First-principles data

vacancy-ordered double perovskite cesium tin(IV) iodide by N12 → energy of formation -0.9 eV/atom
CoH₆K₂Ni [P-3m1] by HSE (remark: doubtful: the run may have ended in a false, metastable or unconverged electronic or spin state) → energy of formation -0.2 eV/atom
monoclinic B<sub>2</sub>Al<sub>6</sub>N<sub>4</sub>Sb<sub>3</sub>As [Cm, No. 8] by GGA-PBEsol → energy of formation 0.0 eV/atom
NpCuPO [P4/nmm] by MACE-MPA-0 (machine-learned potential) → energy of formation -1.6 eV/atom
rhombohedral NiCu<sub>5</sub> [R32, No. 155] by optB88-vdW (remark: doubtful: it includes the strain energy of another functional's geometry) → energy of formation 0.0 eV/atom
rhombohedral Ga<sub>7</sub>N<sub>2</sub>P<sub>2</sub>Sb<sub>3</sub> [R3m, No. 160] by PET-OMat-S (machine-learned potential) → energy of formation 0.0 eV/atom
tetragonal LaPt<sub>2</sub>As [I-42d, No. 122] by PET-MAD-S 1.6 (machine-learned potential) → energy of formation -0.9 eV/atom
Co3CuAl2 [Cm] by GGA-PBEsol → energy of formation -0.2 eV/atom